Calculations on Si2Cl6 adsorbed on a full inhibitor layer of (dimethylamino)trimethylsilane (bound by SiMe3(NMe2) + H* → SiC3H9* + C2H7N; 0.7 per nm²) on methyl-terminated amorphous SiO2 with residual OH (2.8 Si-CH3 and 1.4 OH per nm²), a model of SiOCH (A = 1.45 nm² per cell) with ωB97M-V//r2SCAN+rVV10 (remark: not checked against measurements; one patch of a glass that a learned potential made; the slab may have a lower form) yield an adsorption energy for molecular (undissociated) adsorption, negative if favourable of -0.58 eV.

Calculations on the product complex of the gas-phase silylation Ta((CH3)3CN)(N(CH3)2)3 + Si2H6 → Ta((CH3)3CN)(N(CH3)2)2(SiH3) + SiH3N(CH3)2 (S = 0) with PBE0-D3(BJ)//ωB97X-D3(BJ) (remark: not checked against measurements) yield a 298 K enthalpy referenced to the isolated reactants of 1.0 kJ/mol.

Calculations on a Si atom (in Cl3Si; bonded to 3 Cl, and to Ge of the surface) of reacted SiCl4 (split into Cl3Si (on Ge) and Cl (on Ge)) on bare Ge(100) in the p(2×2) buckled-dimer reconstruction (areal coverage of 0.78 per square nanometer) with HSE06 ΔSCF on r2SCAN+rVV10 geometries (remark: its lab check passed, but had no case like this; other products may be lower) yield an EB(Si 2p3/2) (adsorbate-free surface E_vac = 0, calibrated to one experimental line) of 107.14 eV.

Calculations on the reaction Al* + TiCl4(g) → [1 Ti in Al's place, with 1 Cl adsorbed]* + AlCl3(g) at a top Al atom (originally bonded to 3 O) on bare α-Al2O3(0001) (1.37 nm² cell) with HSE06-D3(BJ)//r2SCAN+rVV10 (remark: not checked against measurements) yield an energy of reaction for the conversion of -0.90 eV.

With r2SCAN meta-GGA, we obtain for a Zn atom (bonded to 4 O; 3.60 Å from the defect) at interstitial H (charge +1; as a hydroxyl; nearest metals Ga at 2.4 Å, Zn at 2.4 Å, In at 3.1 Å, Ga at 3.3 Å and Ga at 3.3 Å) in amorphous InGaZnO4 of low density (5.24 g/cm³) (remark: not checked against measurements; a learned potential made the glass; without the cell's charged background, about 0.2 eV higher per unit of positive charge; with the core hole its sign may differ) an initial-state Zn 1s core-level binding energy shift relative to the Zn average in the defect-free film of -0.14 eV and a defect-induced initial-state shift in the Zn 1s binding energy of the same atom of -0.01 eV.

With PBE0-D3(BJ), we obtain for the gas-phase reaction SiPh(OMe)3 + NH3 → Si(NH2)(OMe)3 + C6H6 (remark: not checked against measurements; the barrier from the reactants' complex may be much higher) a one-step barrier height in enthalpy at 298 K with respect to the free reactants of 172.9 kJ/mol and a single-step activation entropy from isolated reactants at T = 298 K, p = 1 bar of -170 J/(mol K).

With transition-state theory on optB88-vdW//r2SCAN+rVV10, we obtain for the reaction [C2H5O]* + Hf(NEtMe)4 → NEtMe* + [C2H5O]Hf(NEtMe)3 (Hf(NEtMe)4 = tetrakis(ethylmethylamido)hafnium) at a full inhibitor layer of ethanol (bound by EtOH → C2H5O* + ½ H2; 4.7 per nm²) on pristine Cu(111) (lateral cell area 1.48 nm², under 10 Pa of gas) (remark: not checked against measurements; a surface atom is drawn up, over an unknown barrier; from a constrained structure, not a true saddle; with estimated vibrations) a log10 kr (reverse reaction, kr in s⁻¹) at 250 °C of 10.7.

With ωB97M-V/SMD//B3LYP-D4 with no outer waters, we obtain for the complexation equilibrium [Ni(H2O)6]²⁺ + C7H4O3²⁻ ⇌ [Ni(C7H4O3)(H2O)4] + 2 H2O in water (ligand, in any protonation state: salicylate) (remark: this method missed its lab check; the method's mean absolute error on like measurements is 8.1 log units) a log10 of the complex formation constant at 25 °C of 20.4 and a standard free energy of reaction (ΔG°_r, 25 °C) of -116.4 kJ/mol.

Calculations on the aqueous Al(OH)2(H2O)-NHAl(OH)2(H2O) + H2PO4⁻ reaction (Al–N cleavage, AlN cluster model) (3 addl. explicit H2O, 1 M etchant, alt. path (not lowest found), ligand association at the metal first) with LC-ωPBE-D3(BJ)/SMD//B3LYP-D4 (remark: this method missed its lab check; the metal has fewer neighbors than in many solids, so may react far more easily than its film; the metal may hold too few waters; ωB97M-V's barriers on metals are below measured ones; forms with a further bridge, which can be much lower, were left out) yield a Gibbs free energy of activation ΔG‡ at 25 °C for the greatest climb from the reactants or any previously reached minimum of 49.4 kJ/mol.

With r2SCAN+rVV10, we obtain for the reaction SiMe3(NMe2) → SiMe3* + NMe2* (dissociative adsorption) on bare WO3(001) slab of the monoclinic polymorph (A = 1.08 nm² per surface cell) (remark: this method missed its lab check on barriers; a structure isn't fully relaxed; the path was followed in a higher electronic state) an Ea,rev of 1.61 eV.

Calculations on ClF3 on the bare TiN(100) surface (coverage 0.86 per nm², reacted: split into Cl (on Ti) and 3 × F (on Ti), 3 Cl-F bonds opened) with rev-vdW-DF2 (remark: the same calculation in r2SCAN+rVV10 missed its lab check) yield an adsorption energy of the reacted state relative to the gas-phase molecule (negative if exothermic) of -12.76 eV.

Calculations on an ordered monolayer of the alcohol C4H10O (R-OH → RO* + ½ H2, R = butyl) on bare Ru(0001) (3.97 molecules per nm², 1 per cell) with optB88-vdW on rev-vdW-DF2 geometries (remark: not checked against measurements) yield a monolayer formation energy per molecule from the uncoated substrate and the vapor (negative values favorable) of -1.19 eV.

Calculations on defect complex of an oxygen vacancy and an added hydrogen atom near the a-Al2O3/a-In3GaZn2O8 heterointerface (depth in a-In3GaZn2O8 = 2.6 Å, relative to interface 1) with r2SCAN meta-GGA (remark: one site in one model; the defect moves or rebonds away from this site; a lower structure may be missing; the passivant doesn't stay bonded at the defect; includes a wider rearrangement of the stack; its depth differs with its charge; not checked against measurements) yield a passivation reaction energy referenced to H2 molecules, with the Fermi level at mid-gap of amorphous In3GaZn2O8 (negative = exothermic) of -1.91 eV.

Calculations on the Langmuir–Hinshelwood step cyclo[CCH2CH2CHCH(O)CH2CH2CH](a) + O(a) → cyclo[CCCH2CH2CH(O)CHCH2CH2](a) + OH(a) over Ir(211) with optB88-vdW//rev-vdW-DF2 (remark: the same calculation in rev-vdW-DF2 missed its lab check) yield an energy barrier measured from the isolated adsorbed reactants of 1.65 eV.

With r2SCAN-D4//ωB97X-D3(BJ), we obtain for gaseous TaFCl⁻ (triplet, anion of: chlorofluorotantalum) (remark: the singlet is spin-contaminated, so the true gap is probably about twice this; a ground state's spin is unsure) a S–T gap E_singlet − E_triplet (without ZPVE) of -0.11 eV.

Calculations on the formation of the Co(CO)3⁺/I⁻ ion pair in electron collisions with free CoI(CO)3 molecules with ωB97M-V//ωB97X-D3(BJ) (remark: not checked against measurements; a ground state's spin is unsure) yield an Eth (thermochemical, 0 K) of 6.39 eV.

With r2SCAN+rVV10, we obtain for one H2O molecule in OSG (SiCOH) with one methyl group per Si atom (modeled as Si22C22O33H66) (guest at the saddle point, in the migration bottleneck of one glass model, centred 1.71 Å from the nearest atom before gas insertion, tightest contact H to O 1.87 Å) (remark: the glass is a bond-switching model; a lower path may be missing) a net AIM charge on the molecule of -0.03 e, a greatest distance between bonded atoms of the molecule of 0.971 angstrom, a maximum atomic displacement of the glass of 1.02 angstrom and a strain energy stored in the glass of 0.26 eV.

With r2SCAN+rVV10, we obtain for a C atom (bonded to O and Co, and to Co of the surface) of intact adsorbed CoCp(CO)2 on CoSi2(111) (bare, Si-Co-Si termination) (areal coverage of 0.91 per square nanometer) (remark: partly dissociated, with a bond stretched by over 18%) a C–O bond length of 1.18 angstrom, a C–Co bond length of 2.07 angstrom, a bond length between adsorbate C and surface Co of 1.80 angstrom and a vertical position with respect to the top non-H surface atom prior to adsorption of 1.6 angstrom.

With ωB97M-V//ωB97X-D3(BJ), we obtain for O atom loss from gaseous ReO(OH) to form Re(OH) (remark: not checked against measurements) a BDE at 0 K of 6.54 eV.

With PBEsol ΔSCF on r2SCAN+rVV10 geometries, we obtain for a C atom (bonded to 3 H and B) of intact adsorbed BMe3 on bare RuAl(110) surface (areal coverage of 1.00 per square nanometer) (remark: not checked against measurements) a core-level C 1s binding-energy shift (relative to C bonded to 3 H and B in gaseous BMe3, after adding the adsorbate-free surface's work function) of -1.76 eV.

With r2SCAN meta-GGA, we obtain for a magnesium–hydrogen defect pair (Mg(Zn)–H(i)) in zincite (ZnO) (defect charge of +1) (remark: such values missed their lab check, which had only other elements) a mean initial-state Zn 2p binding energy shift of 2 atoms at 2.7 Å from the defect centre, relative to the pristine crystal of 0.64 eV, an initial-state Zn 2p core-level shift ΔEB with respect to the perfect crystal for the atom at 2.9 Å from the defect centre of 1.33 eV, a mean initial-state Zn 2p binding energy shift of 2 atoms at 4.2 Å from the defect centre, relative to the pristine crystal of 0.28 eV, an initial-state Zn 2p core-level shift ΔEB with respect to the perfect crystal for the atom at 4.8 Å from the defect centre of 0.61 eV and a mean initial-state Zn 2p binding energy shift of 2 atoms at 5.3 Å from the defect centre, relative to the pristine crystal of 0.60 eV.

Calculations on an oxygen–silicon defect pair (O(N)–Si(Al)) in wurtzite AlN (defect charge of 0) with r2SCAN meta-GGA yield a QTAIM charge of a single Al atom 2.9 Å away from the defect centre of 2.40 e, a QTAIM charge of a single Al atom 3.3 Å away from the defect centre of 2.40 e, a mean QTAIM charge q(N) of 2 atoms 3.5 Å from the centre of the defect of -2.39 e, a QTAIM charge of a single N atom 3.6 Å away from the defect centre of -2.38 e, a QTAIM charge of a single N atom 3.7 Å away from the defect centre of -2.38 e and a mean QTAIM charge q(Al) of 3 atoms 4.1 Å from the centre of the defect of 2.40 e.

With scalar-relativistic LDA, we obtain for the potassium–krypton neutral-atom pair in isolation (pair energy minus the sum of the isolated-atom energies, lowest state found) (remark: not checked against measurements) a two-body interaction energy at 2 Å separation of 4.832 eV, a two-body interaction energy at 2.2 Å separation of 2.347 eV, a two-body interaction energy at 2.4 Å separation of 1.093 eV, a two-body interaction energy at 2.6 Å separation of 0.481 eV, a two-body interaction energy at 2.8 Å separation of 0.192 eV and a two-body interaction energy at 3 Å separation of 0.059 eV.

With r2SCAN meta-GGA, we obtain for a Ga atom (neighbours O at 1.85, 1.90, 1.94, 1.97 and 2.08 Å; nearest metal Ga at 2.91 Å; 5.39 Å from the defect) at an O vacancy (charge +1; the missing O was bonded to 2 Ga and 2 Zn; nearest metals Ga at 2.2 Å, Ga at 2.3 Å, Zn at 2.4 Å, Zn at 2.6 Å and Ga at 3.5 Å) in amorphous Ga-Zn-O with Ga:Zn = 2:1 (remark: not checked against measurements; a learned potential made the glass; this method's Ga and In couplings were 30 to 70% too small in two measured radicals; the isotropic part lacks core polarization; this form is never the stable one in HSE06) an a_iso for ⁶⁹Ga of 46.0 MHz, a ⁶⁹Ga hyperfine tensor principal component with the smallest absolute value of 44.5 MHz, a gallium-69 principal hyperfine parameter A of intermediate magnitude of 44.8 MHz and a largest-magnitude principal value of the ⁶⁹Ga hyperfine tensor of 48.6 MHz.

With r2SCAN+rVV10, we obtain for threefold-coordinated Si atom bonded to two N and one O, close to the Si4O5N2/Si(001) interface (4.1 Å into the amorphous Si4O5N2 from interface 1, total charge 0, reaction: Si-H + HF → Si-F + H2) (remark: one path at one site in one model; an end point may not be fully relaxed; the products have a lower arrangement; not checked against measurements) a reaction energy (negative = exothermic) of -0.84 eV.

Calculations on the elementary step SiHBr2* + * → SiHBr* + Br* on Mo3Si(110) with Si termination with rev-vdW-DF2 yield a transition-state Br–Si bond length for the bond being broken of 2.77 angstrom, a ν_imag of the transition state (magnitude, slab frozen) of 41 cm⁻¹, a transition-state net Bader charge of the adsorbate of -0.64 e and a ZPE difference between transition state and initial state of -0.01 eV.

Calculations on the gas-phase reaction Si(nPr)Cl3 + H2O → SiCl3(OH) + C3H8 with r2SCAN-D4//PBE0-D3(BJ) yield a ΔrH(298 K) of -91.1 kJ/mol.

Calculations on the boron–vacancy pair (B(C)–V(C)) in cubic diamond (C) (lowest-energy structure taken separately for each charge) with r2SCAN meta-GGA yield a V_rel (q = +1, EF = VBM) of 1.6 Å3, a relaxation volume of the defect with charge +1, electron chemical potential at the CBM of 2.5 Å3, a rate of change of the formation energy with equibiaxial tensile strain in (001), charge +1, Fermi level at the top of the valence band of -82 meV/%, a minimum ∂E_form/∂ε over orientations, uniaxial tension along [110] with lateral relaxation, charge state +1, Fermi level at Ev of -64 meV/% and a formation energy change per unit tensile strain under [110] uniaxial stress, highest value over orientations, q = +1, EF at the valence band maximum of -17 meV/%.

Calculations on the band of the symmetric C-H stretch of CH3 bonded to N (3 modes per cell) at the reacting site after the step Si-H* + Hf(NEtMe)4 → Si-Hf(NEtMe)3* + HNEtMe on (111) face of silicon with one hydrogen atom chemisorbed on each outermost atom (in-plane cell area of 1.2 nm²) with rev-vdW-DF2 (remark: the product may have lower forms) yield an intensity-weighted band centre (harmonic) of 2857 cm⁻¹.

Calculations on the gas-phase dissociative electron attachment e⁻ + InMe3(SMe2) → InMe2(SMe2)⁻ (as loosely held pieces) + CH3 with ωB97M-V//ωB97X-D3(BJ) (remark: not checked against measurements) yield an Eth (thermochemical, 0 K) of 1.80 eV.

Calculations on the reaction Ru(tmm)(CO)3 → Ru(tmm)(CO)2* + CO (Ru(tmm)(CO)3 = tricarbonyl(trimethylenemethane)ruthenium) at a full inhibitor layer of pyridine (bound by pyridine + H* → C5H6N*; 1.4 per nm²) on amorphous TiO2 with 4.1 OH per nm² (1.46 nm² cell, gas at 10 Pa) with transition-state theory on optB88-vdW//r2SCAN+rVV10 (remark: not checked against measurements; an unconfirmed saddle; one patch of a glass that a learned potential made; the reference layer relaxed to a lower form; the separated products may be too high; with estimated vibrations) yield a log10 of the site-normalized net reaction rate in s⁻¹ at 150 °C, with competing channels neglected of -11.1, a log10 of the site-normalized net reaction rate in s⁻¹ at 250 °C, with competing channels neglected of -9.1 and a log10 of the site-normalized net reaction rate in s⁻¹ at 350 °C, with competing channels neglected of -7.8.

With optB88-vdW//PBE0-D3(BJ), we obtain for the gas-phase reaction CoCp2 → Co + [CH]1[CH][CH][CH]([CH]2[CH][CH][CH][CH]2)[CH]1 (remark: not checked against measurements; a ground state's spin is unsure) a heat of reaction, ΔH, at 298 K of 481.6 kJ/mol.